crystal, case, theory, remark, result
α-cristobalite SiO2(101) surface with 4.9 single silanol groups per nm², "C atom (in a molecule with no bond to the surface; bonded to 2 H, N and C) of intact adsorbed BuNH2, adsorbed at a surface density of 0.61 × 10¹⁴ per cm²", r2SCAN ΔSCF on r2SCAN+rVV10 geometries, not checked against measurements, "core-level C 1s binding-energy shift (relative to C bonded to 2 H, N and C in gaseous BuNH2) 0.05 eV; initial-state part of the C 1s shift (relative to C bonded to 2 H, N and C in gaseous BuNH2) 0.81 eV; final-state (screening) part of the C 1s shift (relative to C bonded to 2 H, N and C in gaseous BuNH2) -0.76 eV"
gas-phase reaction Si(CH3)3(OCH3) + Si(OCH3)(OSiH3)3 → Si(CH3)3(OSi(OSiH3)3) + CH3OCH3, second reactant: a molecular model of a methoxy group; surface modeled: silica, PW6B95-D3(BJ)//ωB97X-D3(BJ), not checked against measurements, "Δ‡H at 298 K (singlet PES, referenced to separated reactants) 292.1 kJ/mol"
"partially I-substituted Ge(111):H (one H per top Ge atom, 7.2 H nm⁻² exchanged for I)", "removal of one surface atom as GeI2(g), in-plane supercell area: 1.25 nm2", RPBE//r2SCAN+rVV10, not checked against measurements; an upper bound, "energy required for removal at the least strongly held site found, any ligands being taken from the surface 0.54 eV"
the reaction Rh(acac)3* → Rh(acac)2* + acac* on Rh(111), acac: acetylacetonate, harmonic transition-state theory on r2SCAN+rVV10//rev-vdW-DF2, "the same calculation in rev-vdW-DF2 missed its lab check on barriers; the energy of spin polarization is rev-vdW-DF2's; only an estimate, as no saddle converged; the slab's lower magnetic state isn't used", "log₁₀ of the forward rate constant kf (s⁻¹) at 200 °C 3.7; log₁₀ of the forward rate constant kf (s⁻¹) at 300 °C 5.4; log₁₀ of the forward rate constant kf (s⁻¹) at 400 °C 6.6; log10 of the reverse rate constant in s⁻¹ at 300 °C, per site at unit coverages -8.0; common logarithm of the reaction probability per molecule striking the surface from the gas at 300 °C 0.0"